Computed values

| Crystal | Theory | C-H bond length in the transition state (breaking bond) [Å] | Transition-state H–O distance for the bond being formed [Å] | abs(ν_imag) at the TS, rigid slab [cm⁻¹] | Q_ads^TS (Bader, net) [e] | ZPE difference between transition state and initial state [eV] |
|---|---|---|---|---|---|---|
| conversion of adsorbed CH3 and adsorbed oxygen into adsorbed CH2 and adsorbed OH on Ru(10-15) | rev-vdW-DF2 | 1.38 | 1.27 | 1461 | -1.04 | -0.16 |